DFT results

adsorbate-free hexagonal La₂O₃(0001), surface O atom (bonded to 3 La, and to B of the adsorbate; 0.1 Å above the adsorbate-free surface's top heavy atom) beside reacted B2H6 (rearranged), surface coverage 0.83 nm⁻² by HSE06 ΔSCF on r2SCAN+rVV10 geometries (remark: its lab check passed, but had no case like this; the substrate's O line converged slowly; other products may be lower; a little less sure, as it converged slowly) → binding energy offset of the oxygen 1s photoemission peak from the substrate's own peak 1.82 eV
HCl attack on a Ge(SiH₃)₃-OH cluster representing SiGe with Ge–O bond rupture in aqueous medium, reactants plus 3 explicit H2O, preformed etchant complex conc. 1 M, associative mechanism by ωB97M-V/C-PCM//B3LYP-D4 (remark: this method missed its lab check; no saddle was found, so a constrained structure stands in for it) → ΔG_TS2 relative to the free reactants (Ge-O breaking, T = 25 °C) -13.8 kJ mol⁻¹
amorphous In-Ga-Zn-O (In:Ga:Zn = 1:2:1), Ga atom (bonded to 4 O; 3.94 Å from the defect) at an O vacancy with one H 3.5 Å away (charge -1; as H on metal; the missing O was bonded to 1 In and 2 Ga; the metals nearest to the vacant site are In at 1.5 Å, Ga at 1.7 Å, In at 2.6 Å, Ga at 2.9 Å and Ga at 3.2 Å) by r2SCAN (remark: not checked against measurements; a learned potential made the glass; metals trap two of the electrons, and in HSE06 such forms are almost never as stable as charge +1; without the cell's charged background, about 0.2 eV higher per unit of positive charge; with the core hole its sign may differ) → initial-state chemical shift of the Ga 1s binding energy from its mean in the defect-free film -0.14 eV, Ga 1s BE shift (initial state only, same atom, defective minus pristine) 0.09 eV
monoclinic HfO₂ (1̄11) surface after fluorination (18.3 × 10¹⁴ F atoms/cm²), surface Hf atom (bonded to 4 F and 4 O; 2.2 Å below the adsorbate-free surface's top heavy atom; one of 2 alike) beside intact adsorbed acetone, surface coverage 0.76 nm⁻² by PBEsol ΔSCF on r2SCAN+rVV10 geometries (remark: its lab check passed, but had no case like this; the surface is metastable, as it has a lower form; a bond of the surface opens; less sure for a transition metal in a compound) → binding energy offset of the hafnium 4f7/2 photoemission peak from the substrate's own peak 0.86 eV